Simulation summary

Within DD-RSH-CAM, an Al substitutional on C in 3C-CSi is found to have a r_min(Al–Si), charge state q = +2 of 2.27 angstrom, an off-center distance of the Al dopant, charge state +2 of 0.01 angstrom, a r_min(Al–Si), charge state q = +1 of 2.22 angstrom, an off-center distance of the Al dopant, charge state +1 of 0.04 angstrom, a r_min(Al–Si), charge state q = 0 of 2.19 angstrom and an off-center distance of the Al dopant, charge state 0 of 0.06 angstrom.